rev-vdW-DF2 gives SiH3N(CH3)2_ad on the NiSi(111) facet terminated by both Ni and Si in the presence of 7.8 preadsorbed nickel atoms per nm² (1.16 nm² cell) (remark: an adsorbed state may be short-lived; it may split as it lands) a shortest adsorbate-to-substrate N–Ni bond distance of 2.12 angstrom, a shortest adsorbate-to-substrate Si–Ni bond distance of 2.19 angstrom, a shortest adsorbate-to-substrate H–Ni bond distance of 1.57 angstrom, a d_C–N of the adsorbed species of 1.48 angstrom, a d_N–Si of the adsorbed species of 1.83 angstrom and a r_max(Si–H), adsorbate-internal bonds of 1.72 angstrom.

r2SCAN+rVV10 gives TMSDMA on the clean Ni(100) surface (coverage 1.04 per nm², intact) a shortest N(adsorbate)-Ni(surface) bond length of 2.10 angstrom, a maximum change in Si–N bond length upon adsorption of 0.086 angstrom, a maximum change in C–N bond length upon adsorption of 0.030 angstrom and a maximum change in C–H bond length upon adsorption of 0.015 angstrom.